Computed values

When Ba₃Rh₄Zn₄ intermetallic [#217] is calculated with r2SCAN meta-GGA, the heat of formation is -0.42 eV per atom.
We ran r²SCAN+rVV10 on alpha-V₂CoO₆ and found that its heat of formation is -2.28 eV per atom.